[LDA] famatinite-type AsCu3Se4, +2% biaxial strain parallel to (001): density of states within about 0.2 eV of the Fermi level = 0.328 states/eV per atom, energy relative to the unstrained cell = 3.767 meV/atom, mean in-plane stress, positive in tension = 1.471 GPa
[WC] PbFe2HfO6 (space group R32) (remark: not the ground state): density of states within about 0.2 eV of the Fermi level = 0.556 states/eV per atom, spin polarisation near the Fermi level = -45.21 %, largest spin moment on one atom = 3.228 μB
[revTPSS] NiPdPt2Si4 (space group Pm, no. 6), at the lattice parameters of CoPt2NiSi4: density of states within about 0.2 eV of the Fermi level = 0.278 states/eV per atom
[GFN1-xTB (tight binding)] anti-CdI2-type OTi2 (space group P-3m1, no. 164), external pressure of 2 GPa: density of states within about 0.2 eV of the Fermi level = 1.980 states/eV per atom, mean Fermi velocity = 0.813 10⁵ m/s
[WC] WMo3N4 (space group P-3m1): density of states within about 0.2 eV of the Fermi level = 0.352 states/eV per atom
[AM05] NbSiAs (space group P4/nmm): density of states within about 0.2 eV of the Fermi level = 0.197 states/eV per atom
[LDA+SOC] ordered Sn0.25Si0.25Ge0.5 (space group P3m1, no. 156), uniaxial [11-20] strain of -1.5%: density of states within about 0.2 eV of the Fermi level = 0.070 states/eV per atom
[GGA-PBE] Al2NiTi (space group Fm-3m, no. 225), external pressure of 4.5 GPa: density of states within about 0.2 eV of the Fermi level = 1.007 states/eV per atom, mean Fermi velocity = 2.237 10⁵ m/s, spin polarisation near the Fermi level = 5.98 %